First-principles data

| crystal | space group | functional | remark | result |
|---|---|---|---|---|
| Sn2Sc2Se5 | No. 164 | rVV10 | - | shear modulus (Hill average) 18.37 GPa; Young's modulus (Hill average) 47.74 GPa; elastic constant C11 78.01 GPa; elastic constant C12 27.11 GPa; elastic constant C13 23.69 GPa; elastic constant C33 56.39 GPa |
| SrPdF6 | No. 225 | SevenNet-l3i5 (machine-learned potential) | - | shear modulus (Hill average) 12.59 GPa; Young's modulus (Hill average) 34.88 GPa; elastic constant C11 109.8 GPa; elastic constant C12 20.79 GPa; elastic constant C44 3.37 GPa; Poisson's ratio (Hill average) 0.385 |
| Zr5Nb3Pd2 | No. 38 | PET-MAD-S 1.6 (machine-learned potential) | - | shear modulus (Hill average) 23.60 GPa; Young's modulus (Hill average) 65.76 GPa; highest zone-centre vibration of the computed cell 222.3 cm⁻¹; Poisson's ratio (Hill average) 0.393; longitudinal speed of sound in a polycrystal 4.111 km/s; transverse speed of sound in a polycrystal 1.724 km/s |
| AuPbAs | No. 160 | PBEsol | - | shear modulus (Hill average) 12.89 GPa; Young's modulus (Hill average) 34.78 GPa; elastic constant C11 42.78 GPa; elastic constant C12 15.54 GPa; elastic constant C13 31.06 GPa; elastic constant C33 188.5 GPa |
| Sn3Ge2C | No. 119 | SevenNet-0 (machine-learned potential) | doubtful: it relaxed to a cell whose proportions differ from the given one's by over 8% | shear modulus (Hill average) 11.15 GPa; Young's modulus (Hill average) 31.49 GPa; elastic constant C11 69.05 GPa; elastic constant C12 50.14 GPa; elastic constant C13 55.42 GPa; elastic constant C33 87.34 GPa |
| SnSi3 | No. 10 | PET-OMAD-S (machine-learned potential) | - | shear modulus (Hill average) 35.27 GPa; Young's modulus (Hill average) 90.59 GPa; Poisson's ratio (Hill average) 0.284; Vickers hardness (empirical estimate) 5.327 GPa; longitudinal speed of sound in a polycrystal 5.676 km/s; transverse speed of sound in a polycrystal 3.117 km/s |
| TaNb5N6 | No. 174 | HSE06 | - | shear modulus (Hill average) 197.5 GPa; Young's modulus (Hill average) 491.7 GPa; highest zone-centre vibration of the computed cell 694.0 cm⁻¹; energy of mixing from TaN and NbN in the P-62m structure -3.486 meV/atom; Poisson's ratio (Hill average) 0.245; longitudinal speed of sound in a polycrystal 8.070 km/s |
| Ba2WO5 | C2/c | MACE-MPA-0 (machine-learned potential) | - | shear modulus (Hill average) 37.72 GPa; Young's modulus (Hill average) 97.35 GPa; highest zone-centre vibration of the computed cell 795.3 cm⁻¹; Poisson's ratio (Hill average) 0.290; longitudinal speed of sound in a polycrystal 4.434 km/s; transverse speed of sound in a polycrystal 2.410 km/s |
| CdPb2SnTe4 | P2/m | PET-MAD-S 1.6 (machine-learned potential) | - | shear modulus (Hill average) 19.91 GPa; Young's modulus (Hill average) 51.35 GPa; Poisson's ratio (Hill average) 0.289; longitudinal speed of sound in a polycrystal 3.023 km/s; transverse speed of sound in a polycrystal 1.646 km/s; elastic Debye temperature 171.0 K |
| TiWNiAl | F-43m | PET-OMat-S (machine-learned potential) | - | shear modulus (Hill average) 42.33 GPa; Young's modulus (Hill average) 116.7 GPa; elastic constant C11 192.9 GPa; elastic constant C12 143.7 GPa; elastic constant C44 60.87 GPa; Poisson's ratio (Hill average) 0.379 |
| CaTl2Br4 | No. 12 | SevenNet-l3i5 (machine-learned potential) | - | shear modulus (Hill average) 6.28 GPa; Young's modulus (Hill average) 16.33 GPa; Poisson's ratio (Hill average) 0.300; longitudinal speed of sound in a polycrystal 2.083 km/s; transverse speed of sound in a polycrystal 1.114 km/s; elastic Debye temperature 112.2 K |
| MgPb2SnTe4 | No. 10 | PET-MAD-S 1.6 (machine-learned potential) | - | shear modulus (Hill average) 22.06 GPa; Young's modulus (Hill average) 56.13 GPa; Poisson's ratio (Hill average) 0.272; longitudinal speed of sound in a polycrystal 3.203 km/s; transverse speed of sound in a polycrystal 1.792 km/s; elastic Debye temperature 186.6 K |
| Au2Pd2In | No. 12 | SevenNet-l3i5 (machine-learned potential) | - | shear modulus (Hill average) 22.86 GPa; Young's modulus (Hill average) 64.67 GPa; Poisson's ratio (Hill average) 0.414; longitudinal speed of sound in a polycrystal 3.384 km/s; transverse speed of sound in a polycrystal 1.295 km/s; elastic Debye temperature 168.2 K |
| AgHgPO4 | No. 7 | PBEsol | - | shear modulus (Hill average) 12.11 GPa; Young's modulus (Hill average) 33.20 GPa; Poisson's ratio (Hill average) 0.371; longitudinal speed of sound in a polycrystal 3.082 km/s; transverse speed of sound in a polycrystal 1.397 km/s; elastic Debye temperature 188.4 K |
| Sr2NBr | No. 166 | PBEsol | - | shear modulus (Hill average) 30.10 GPa; Young's modulus (Hill average) 75.31 GPa; elastic constant C11 95.75 GPa; elastic constant C12 30.55 GPa; elastic constant C13 27.77 GPa; elastic constant C33 90.66 GPa |
| Ta2NbSb | No. 40 | SevenNet-0 (machine-learned potential) | - | shear modulus (Hill average) 73.50 GPa; Young's modulus (Hill average) 196.9 GPa; Poisson's ratio (Hill average) 0.339; longitudinal speed of sound in a polycrystal 4.851 km/s; transverse speed of sound in a polycrystal 2.392 km/s; elastic Debye temperature 301.6 K |
| SiBiSe3 | No. 148 | BEEF-vdW | - | shear modulus (Hill average) 8.55 GPa; Young's modulus (Hill average) 22.11 GPa; elastic constant C11 62.15 GPa; elastic constant C12 23.33 GPa; elastic constant C13 5.14 GPa |
| P2Se3 | No. 164 | LDA | - | shear modulus (Hill average) 27.03 GPa; Young's modulus (Hill average) 68.52 GPa; elastic constant C11 136.7 GPa; elastic constant C12 35.06 GPa; elastic constant C13 20.77 GPa; elastic constant C33 58.01 GPa |
| Zn5S3SeTe | No. 44 | PET-OMAD-S (machine-learned potential) | - | shear modulus (Hill average) 29.91 GPa; Young's modulus (Hill average) 77.99 GPa; Poisson's ratio (Hill average) 0.304; longitudinal speed of sound in a polycrystal 4.667 km/s; transverse speed of sound in a polycrystal 2.477 km/s; elastic Debye temperature 296.6 K |
| Nb2WRuC4 | No. 156 | PET-OMat-S (machine-learned potential) | - | shear modulus (Hill average) 151.9 GPa; Young's modulus (Hill average) 390.1 GPa; elastic constant C11 486.5 GPa; elastic constant C12 199.9 GPa; elastic constant C13 158.7 GPa; elastic constant C33 723.2 GPa |
| ReNi8 | No. 139 | MACE-MPA-0 (machine-learned potential) | - | shear modulus (Hill average) 107.7 GPa; Young's modulus (Hill average) 279.4 GPa; elastic constant C11 391.2 GPa; elastic constant C12 105.6 GPa; elastic constant C13 183.7 GPa; elastic constant C33 340.9 GPa |
| HfPt5Al | No. 123 | SevenNet-0 (machine-learned potential) | - | shear modulus (Hill average) 48.57 GPa; Young's modulus (Hill average) 134.7 GPa; elastic constant C11 261.0 GPa; elastic constant C12 192.7 GPa; elastic constant C13 168.9 GPa; elastic constant C33 213.7 GPa |
| ScRhH6 | R-3m | PET-OMAD-S (machine-learned potential) | - | shear modulus (Hill average) 61.90 GPa; Young's modulus (Hill average) 150.2 GPa; elastic constant C11 220.4 GPa; elastic constant C12 36.61 GPa; elastic constant C13 14.08 GPa; elastic constant C33 217.8 GPa |
| TiRu5Si4 | No. 123 | MACE-MPA-0 (machine-learned potential) | - | shear modulus (Hill average) 116.9 GPa; Young's modulus (Hill average) 308.4 GPa; elastic constant C11 510.9 GPa; elastic constant C12 174.3 GPa; elastic constant C13 175.9 GPa; elastic constant C33 482.1 GPa |